Computed values

tetragonal CaO2 (I4/mmm, no. 139), CB electrons | HSE06+SOC | thermoelectric power (TEP) at 300 K with doping of 1e+18 per cubic centimetre: -477 μV K⁻¹ | thermoelectric power (TEP) at 300 K with doping of 1e+19 per cubic centimetre: -282 μV K⁻¹ | thermoelectric power (TEP) at 300 K with doping of 1e+20 per cubic centimetre: -124 μV K⁻¹ | thermoelectric power (TEP) at 300 K with doping of 1e+21 per cubic centimetre: -72 μV K⁻¹
Sr7Hf(BO3)6 (R-3), Sr on Hf's site, in the growth that favours it most | r2SCAN with HSE06 band edges (remark: further charges may be stable) | formation energy with the Fermi level at midgap: -0.18 eV
trigonal Ta2Ca4O9 (P-3c1, no. 165), holes | r2SCAN+SOC (remark: The holes are so heavy that they may hop rather than move in bands, which the calculation assumes) | maximum S²σ/τ at 900 K: 3.7 ×10¹⁰ W/(m K² s)
hexagonal Zn3AuNi2Hf3 (P-62m, no. 189), Mössbauer signal from 197Au nuclei | r²SCAN | Mössbauer quadrupole splitting of gold: 1.82 mm/s | Vzz at the Au nucleus: 17.1 ×10²¹ V/m² | η of the EFG at Au: 0.00
InP, P antisite on the In site (P_In) | HSE | no-phonon line energy for hole trapping by the defect in charge state +1: 0.89 eV | structural relaxation energy after a defect of charge +1 captures a hole: 0.31 eV | average vibrational quantum for hole capture by a center of charge +1: 31 meV | lower limit of the Huang-Rhys parameter for hole capture at q = +1: 10.0 | classical barrier ΔEb for non-radiative hole capture in the +1 charge state: 0.28 eV | Eem (radiative h⁺ capture, initial charge +1): 0.58 eV
tetragonal Zn2Pt9Cr (P4/mmm, no. 123) | r2SCAN+SOC | Cr orbital moment for magnetization along the b axis: 0.100 μB | chromium orbital moment m_orb for S ∥ a: 0.089 μB
cubic ZnRuMnV (F-43m, no. 216) | r²SCAN | universal anisotropy: 3.7
FePO4-II | r2SCAN+SOC | MAE per unit volume: 0.12 MJ/m³ | MCA energy: 0.047 meV per magnetic atom
orthorhombic Bi2AuPd2 (Immm, no. 71), Mössbauer signal from 197Au nuclei | r²SCAN | Mössbauer quadrupole splitting of gold: 1.60 mm/s | Vzz at the Au nucleus: 15.0 ×10²¹ V/m² | η of the EFG at Au: 0.09
monoclinic Li2B6O9F2 (Cc, no. 9), holes | r2SCAN+SOC (remark: The holes are so heavy that they may hop rather than move in bands, which the calculation assumes) | maximum S²σ/τ at 300 K: 6.8 ×10¹⁰ W/(m K² s) | maximum S²σ/τ at 600 K: 6.8 ×10¹⁰ W/(m K² s) | maximum S²σ/τ at 900 K: 6.2 ×10¹⁰ W/(m K² s)
hexagonal Mo5Ge3C (P6_3/mcm, no. 193) | r²SCAN | ε1 at 633 nm: -0.05
orthorhombic AuPt5Mg2 (Pbam, no. 55) | r²SCAN | Vzz at the Au nucleus: -12.4 ×10²¹ V/m² | η of the EFG at Au: 0.08
tetragonal AuPt9Ti2 (P4/mmm, no. 123), Mössbauer signal from 197Au nuclei | r²SCAN | Mössbauer quadrupole splitting of gold: 0.65 mm/s | Vzz at the Au nucleus: 6.10 ×10²¹ V/m² | η of the EFG at Au: 0.00
tetragonal RuMnCrGe (I-4m2, no. 119) | r²SCAN | cell volume per atom: 14 Å^3/atom
orthorhombic IrRh3V12 (Pmmm, no. 47), Mössbauer signal from 193Ir nuclei | r²SCAN | Mössbauer quadrupole splitting of iridium: -0.02 mm/s | Vzz at the Ir nucleus: -0.11 ×10²¹ V/m² | η of the EFG at Ir: 0.59
monoclinic Cu3Ba2NaS5 (C2/m, no. 12), geometry: r2SCAN | G0W0@r2SCAN, plus r2SCAN's shift by spin-orbit coupling | calculated Eg: 2.0 eV
orthorhombic GaMgBa3 (Cmcm, no. 63) | r2SCAN+rVV10 | universal anisotropy: 0.46
tetragonal ZnIr2B2 (I4/mmm, no. 139) | HSE06+SOC | Seebeck coefficient α at 300 K without doping: 17 μV K⁻¹ | Seebeck coefficient α at 600 K without doping: 21 μV K⁻¹ | Seebeck coefficient α at 900 K without doping: 19 μV K⁻¹
orthorhombic Sn3SeS2 (Immm, no. 71) | r2SCAN+rVV10 | η of the EFG at Se: 0.09 | η of the EFG at S: 0.14
monoclinic PtBa5 (Cm, no. 8) | r²SCAN | Vzz at the Pt nucleus: -13.8 ×10²¹ V/m² | η of the EFG at Pt: 0.18
tetragonal HgCuAgGeTe4 (I-4, no. 82) | GW (G0W0@HSE06) | calculated Eg: 0.3 eV
WPt2Ag (P4/mmm) | r²SCAN | Vzz at the W nucleus: 3.28 ×10²¹ V/m² | Vzz at the Pt nucleus: 4.19 ×10²¹ V/m² | η of the EFG at Pt: 0.00
Sr4IrBi (C2/c) | r²SCAN | Vzz at the Ir nucleus: -19.7 ×10²¹ V/m² | η of the EFG at Ir: 0.54 | magnitude of the Ir quadrupole coupling constant: 389 MHz | Ir NQR frequency ν_NQR (highest line): 204 MHz | Vzz at the Bi nucleus: 20.2 ×10²¹ V/m²
orthorhombic CdAuSr (Pnma, no. 62) | r²SCAN | magnitude of the Au quadrupole coupling constant: 271 MHz | Au NQR frequency ν_NQR (highest line): 149 MHz